Formula  Space group  Case  Method  VBM depth below vacuum [eV]
aluminum monophosphide  -  film with its surfaces parallel to the (110) planes, t ≈ 10 Å, outermost P atoms replaced with N  DFT-PBEsol  4.8
Mg2SnSiN4  I-4  (100) surface, 4.7 Å film  DFT-PBE  4.4
ScInO₃  R3c  (11-20) facet, 5.5 Å thick  hybrid DFT (HSE06)  7.4
Si3N4  -  (0001) film, about 7 Å thick, with As for the outermost N  DFT (LDA)  5.5
GeSi₅  Imm2  (100) facet, 7.8 Å thick hydrogen-passivated film  hybrid DFT (HSE06)  5.1
Sb₄Se₃Te₃  -  two-dimensional (2D) nanosheet  DFT (r2SCAN)  5.2
zirconium nitride bromide  R-3m  two-dimensional (2D) nanosheet, 2-layer  PBE+D3(BJ)  6.2
2H-germanium  -  (0001) facet, 9.9 Å thick hydrogen-passivated film  HSE03  4.5
TiWO5  Pmn21  (100) surface, 9.5 Å film  DFT-PBE  6.6
Zn₂MgS₃  Cm  (010) facet, 17.2 Å thick  optB88-vdW  6.1
HgCd₂STe₂  Imm2  (010) facet, 4.5 Å thick  DFT (r2SCAN)  5.5
M'-yttrium orthotantalate  P2/c  (010) facet, 5.4 Å thick  DFT-PBEsol  7.7